Simulation summary

Within HSE06 on r2SCAN+rVV10 geometries, monoclinic (P21/c) HfO2 with Gd on 6.25% of the cation sites and compensating vacancies on 1.56% of the O sites (clamped to the polar phase's (111) plane at -1% biaxial strain, in its own lowest orientation, one quasi-random Hf30Gd2O63 cell) (remark: not checked against measurements; the monoclinic phase is strongly distorted; 4f levels left out) is found to have a computed band gap (counting any defect levels) of 5.59 eV.
Within RPBE//rev-vdW-DF2, orthorhombic VF5 (Pnma) (remark: has imaginary modes; on a k-mesh that can miss the band edges) is found to have a computed band gap of 2.87 eV.
tetragonal (P42/nmc) Hf0.5Zr0.5O2 with Al on 12.5% of the cation sites, Ge on 6.25% of the cation sites and compensating vacancies on 3.12% of the O sites (stress-free, one quasi-random Hf13Zr13Al4Ge2O62 cell) was studied in DFT-HSE06 (remark: not checked against measurements; the tetragonal cell is distorted, and is tetragonal only on average), where its computed band gap (counting any defect levels) equals 5.57 eV.
Within HSE06 on r2SCAN+rVV10 geometries, Gd-doped layered hexagonal Al0.75Sc0.25N (4.17% of cation sites, layers held flat) (unstressed, disorder represented by a single Al34Sc12Gd2N48 quasirandom cell) (remark: this method missed its lab check; 4f levels left out) is found to have a computed band gap (counting any defect levels) of 2.91 eV.
Within HSE06 on r2SCAN+rVV10 geometries, Ba-doped orthorhombic Pbcn HfO2 with 3.12% of cation sites doped and charge-compensating O vacancies on 1.56% of O sites (coherent with the (111) plane of the polar phase at +3% biaxial strain, in its own most stable orientation, one SQS supercell (Hf31BaO63)) (remark: not checked against measurements) is found to have a computed band gap (counting any defect levels) of 5.77 eV.
Within HSE06 on r2SCAN+rVV10 geometries, a 3-layer stack of MoSi2N4 in AbBcBbA CaAbAaC AcCbCcA stacking (bottom-up stacking notation, uppercase anions) (remark: not checked against measurements) is found to have a computed band gap of 2.20 eV.
Within HSE06 on r2SCAN+rVV10 geometries, Pca2₁ Hf0.5Zr0.5O2 with 6.25% Cr on cation sites, compensated by vacancies on 1.56% of O sites (cell relaxed to zero stress, single Hf15Zr15Cr2O63 SQS, lowest-energy polarization inversion path found with no imposed uniformity, 32 f.u.) (remark: the saddle is unconfirmed) is found to have a computed band gap (at the transition state) of 3.65 eV.
Within DFT (LDA), Li/Hf co-substituted wurtzite GaN with cation-site fractions of 12.5% Li and 25% Hf (unstressed, disorder represented by a single Ga30Hf12Li6N48 quasirandom cell) (remark: the same calculation in HSE06 missed its lab check) is found to have a computed band gap (counting any defect levels) of 1.71 eV.
Within DD-PBE0 on r2SCAN+rVV10 geometries, NaCl-type MgO with 2 Be substituted for Mg per 16 formula units (one special quasirandom structure, (111) epitaxial film, biaxial misfit strain -1%, P1) (remark: not checked against measurements) is found to have a computed band gap of 8.01 eV.
Pca2₁ HfO2 with 3.12% Mg on cation sites, compensated by vacancies on 1.56% of O sites (coherent with the (001) plane of the polar phase at +1% biaxial strain, in its own most stable orientation, one SQS supercell (Hf31MgO63)) was studied in HSE06 on r2SCAN+rVV10 geometries (remark: not checked against measurements), where its computed band gap (counting any defect levels) equals 5.39 eV.
Within HSE06 on r2SCAN+rVV10 geometries, NaCl-type MgO with 1 Be substituted for Mg per 16 formula units (epitaxial (001) film at +1% misfit strain, monoclinic Cm) (remark: not checked against measurements) is found to have a computed band gap of 6.37 eV.
tetragonal (P42/nmc) HfO2 with Y on 6.25% of the cation sites and compensating vacancies on 1.56% of the O sites (clamped to the polar phase's (111) plane at +1% biaxial strain, in its own lowest orientation, one quasi-random Hf30Y2O63 cell) was studied in DFT-PBEsol (remark: not checked against measurements; the tetragonal cell is distorted, and is tetragonal only on average), where its computed band gap (counting any defect levels) equals 4.36 eV.
Within DFT (LDA), Pca2₁ HfO2 with 3.12% Ca on cation sites, compensated by vacancies on 1.56% of O sites (coherent with the (111) plane of the polar phase at +2% biaxial strain, in its own most stable orientation, one SQS supercell (Hf31CaO63)) (remark: not checked against measurements) is found to have a computed band gap (counting any defect levels) of 3.61 eV.
polar orthorhombic (Pca21) ZrO2 with Ce on 6.25% of the cation sites ((001) thin film under +1% biaxial strain, one quasirandom Zr30Ce2O64 supercell) was studied in r2SCAN+rVV10 (remark: not checked against measurements), where its computed band gap (counting any defect levels) equals 2.32 eV.
Pca2₁ Hf0.5Zr0.5O2 with 18.8% Tm on cation sites, compensated by vacancies on 4.69% of O sites (unstressed, disorder represented by a single Hf13Zr13Tm6O61 quasirandom cell) was studied in DFT-r2SCAN (remark: not checked against measurements; the polar phase is strongly distorted; 4f levels left out), where its computed band gap (counting any defect levels) equals 3.88 eV.
Within DFT-HSE06, Sr-doped ferroelectric HfO2 (Pca21, 6.25% cation substitution, 3.12% of O sites vacant for charge compensation) with dopants filling adjacent (001) cation planes one after another (Hf30Sr2O62 periodic cell, no epitaxial constraint, relaxed lattice) (remark: not checked against measurements) is found to have a computed band gap (counting any defect levels) of 5.50 eV.
Within G0W0@PBEsol on r2SCAN+rVV10 geometries, a superlattice built from repeated rutile TiO2/HfO2 (100) bilayers (1 and 1 cation planes in turn, stress-free, space group Cmm2) (remark: not checked against measurements) is found to have a computed band gap of 4.68 eV.
Within r2SCAN+rVV10, cation-anion co-doped ZrO2 (Nb on 3.12% of metal sites, N on 1.56% of anion sites) in the antipolar orthorhombic Pbca phase (unstressed, disorder represented by a single Zr31NbO63N quasirandom cell) (remark: not checked against measurements) is found to have a computed band gap (counting any defect levels) of 3.51 eV.
Within HSE06 on r2SCAN+rVV10 geometries, Ca/Ta co-substituted wurtzite AlN with cation-site fractions of 25% Ca and 12.5% Ta (0 GPa, one Al30Ca12Ta6N48 quasirandom supercell, spatially uniform +P to −P switching through P6_3/mmc) is found to have a computed band gap (at the transition state) of 2.05 eV.
non-polar orthorhombic (Pbcn) Hf0.5Zr0.5O2 with Te on 3.12% of the cation sites (stress-free, one quasi-random Zr16Hf15TeO64 cell) was studied in HSE06 on r2SCAN+rVV10 geometries (remark: not checked against measurements), where its computed band gap (counting any defect levels) equals 4.61 eV.
orthorhombic antipolar Hf0.5Zr0.5O2 (space group No. 61, Pbca) containing lanthanum on 6.25% of its cation sites and charge-balancing oxygen vacancies on 1.56% of its O sites (coherent with the (111) plane of the polar phase at 0% biaxial strain, in its own most stable orientation, one SQS supercell (Hf15Zr15La2O63)) was studied in HSE06 on r2SCAN+rVV10 geometries (remark: not checked against measurements), where its computed band gap (counting any defect levels) equals 5.15 eV.
Within DFT-HSE06, P21/c ZrO2 with 18.8% of the cations replaced by Ti (unstressed, disorder represented by a single Zr26Ti6O64 quasirandom cell) (remark: not checked against measurements) is found to have a computed band gap (counting any defect levels) of 4.77 eV.
rutile TiO2 ((001) film at +2% biaxial strain, space group I-4) was studied in DD-PBE0 on r2SCAN+rVV10 geometries (remark: not checked against measurements; its symmetry isn't settled), where its computed band gap equals 3.15 eV.
orthorhombic Pbcn HfO2 (variable-cell relaxation to zero stress) was studied in r2SCAN+rVV10, where its computed band gap equals 5.39 eV.